orthorhombic HgSnSTe (#25); LDA; density of states within about 0.2 eV of the Fermi level: 0.175 states/eV per atom; mean Fermi velocity: 5.514 10⁵ m/s; shear modulus (Hill average): 13.48 GPa; Young's modulus (Hill average): 36.25 GPa; Poisson's ratio (Hill average): 0.345; longitudinal speed of sound in a polycrystal: 2.751 km/s
hexagonal ordered InSe0.5S0.5 (#187); SevenNet-0+D3(BJ) (machine-learned potential); formation energy: -0.55 eV/atom
cubic NiVSi (#216); SCAN (remark: doubtful: it includes the strain energy of another functional's geometry); formation energy: -0.39 eV/atom
MgBiSbSe4 (C2/m); PBE (remark: doubtful: the differences between the cells may be largely numerical noise or rounding); hole mass (harmonic mean over directions): 1.030 m_e